{"compound": "bare Co(0001)", "system": "surface Co atom (bonded to 9 Co, and to O of the adsorbate; 0.1 Å below the adsorbate-free surface's top heavy atom; one of 2 alike) beside intact adsorbed MoOCl4, coverage 1.19 per nm²", "method": "PBEsol ΔSCF on r²SCAN+rVV10 geometries", "remark": "its lab check passed, but had no case like this; its calibration, in a metal, may not carry over; at best metastable, as a reacted form is lower; about the mean of a spin-split line", "core-level Co 2p3/2 binding energy (from the Fermi level, calibrated to one measured line) [eV]": 778.27}